DFT results

Au3FSe (space group P-1)
functional: r²SCAN+rVV10
ΔEf: -0.42 eV/atom

V3As2Se3 (space group P-1)
functional: r²SCAN+rVV10
magnetization M: 0.00 μ_B/atom

zirconium oxycarbonate (ZrO(CO3)) (space group P-1)
functional: r²SCAN+rVV10
ΔEf: -2.52 eV/atom

molybdenum iron boride (Mo2FeB2) (space group P-6m2)
functional: r2SCAN
theoretical density: 7.92 g/cm^3
E_compound − E_competing phases: 313 meV/atom
cohesive energy of the solid: 5.80 eV/atom
DOS at the Fermi level: 0.43 per eV per atom
experimental value: Mo2FeB2 (P4/mbm): density 8.441 g/cm³

RbCaScS3 (space group P21/m)
functional: r²SCANh
calculated electronic band gap: 2.89 eV

BeLu2O4 (space group I4/mmm)
functional: r2SCAN
mean atomic volume: 9.8 Å3/atom

Cu3NiO4 (space group P-1)
functional: r²SCAN+U
theoretical density: 6.45 g/cm^3
E_compound − E_competing phases: 26 meV/atom

BeCu2O3 (space group I-4m2)
functional: HSE06
calculated electronic band gap: 2.81 eV

K2Mo3Na2O12V (space group Cc), (11-1)-oriented surface
functional: r2SCAN
surface energy γ: 0.47 J/m^2

Ga2Ge2Ta (space group P42/m)
functional: r2SCAN
magnetization M: 0.00 μ_B/atom

Mn5As2Te2 (space group P-4m2)
functional: r²SCAN+rVV10
mean atomic volume: 23.9 Å3/atom

BeN2Sn2 (space group P21)
functional: r²SCAN+rVV10
mean atomic volume: 14.9 Å3/atom